Calculated properties

## P63/mmc MgMoN2(0001) on R-3m Sr3V2O8(0001)
r²SCAN+rVV10 with HSE06 band edges results
valence band offset of MgMoN₂ with respect to Sr₃V₂O₈: 5.12 eV
conduction band offset of MgMoN₂ with respect to Sr₃V₂O₈: 1.17 eV

## P63/m Nb3S4(10-10) on P21/m TiS3(10-1)
r²SCAN+rVV10 with HSE06 band edges results
remark: this method failed a lab check: a barrier's change between two metals on one substrate
electron injection barrier: 0.21 eV
hole injection barrier: 0.88 eV

## NbO on InGaP₂(001)
r²SCAN results
interfacial energy σ: -0.61 J/m2

## ScAl₃(111) (Pm-3m) on Ti₃Al(0001) (P6₃/mmc)
r²SCAN+rVV10 results
work of separation (WoS): 3.67 J/m2
d_min (film–substrate): 2.76 angstrom
ΔΦ (ScAl₃ relative to Ti₃Al): 0.03 eV

## HfTe₂(0001) (P-3m1) on GeTe(11-20) (R3m)
r²SCAN+rVV10 results
d_min (film–substrate): 3.49 angstrom
potential step due to the interface dipole: 0.03 eV

## LaIr₅ on 3C-SiC(001)
r²SCAN with HSE06 band edges results
remark: this method failed its lab check
electron injection barrier: 0.49 eV
hole injection barrier: 1.73 eV

## TaNi₃(001) (Pmmn)/MoSe₂(0001) (P6₃/mmc) interface
r²SCAN+rVV10 with HSE06 band edges results
remark: this method failed a lab check: a barrier's change between two metals on one substrate
electron injection barrier: 0.59 eV
hole injection barrier: 0.81 eV

## Al₂Sn₂O₇/AlGaAs₂ gate stack
r²SCAN results
remark: a learned potential made the glass; this method failed its lab check
insulator density: 4.814 g cm⁻³
ε_∞ of the gate dielectric: 3.376

## Zr₂Ni(211) (I4/mcm) on ZnSb₂O₆(100) (P4₂/mnm)
r²SCAN+rVV10 results
remark: this method failed a lab check: work of separation
work of separation (WoS): 5.28 J/m2

## SnSe2 on WTeSe
r²SCAN+rVV10 with HSE06 band edges results
remark: this method failed a lab check: barrier for holes
valence band offset of WTeSe with respect to SnSe₂: 1.001 eV

## Au(001)/paratellurite-structured TeO₂(100) interface
r²SCAN+rVV10 results
remark: this method failed a lab check: a work of adhesion's change between two substrates
interfacial cleavage energy: 0.44 J/m2
effective work of adhesion min(W_sep, 2γ_metal): 0.44 J/m2
contact angle θ: 133 degrees

## TaIr₃(110) (Pm-3m)/AgAlO₂(10-10) (P6₃/mmc) interface
r²SCAN+rVV10 with HSE06 band edges results
remark: this method failed a lab check: a barrier's change between two metals on one substrate
electron injection barrier: 1.07 eV
hole injection barrier: 1.80 eV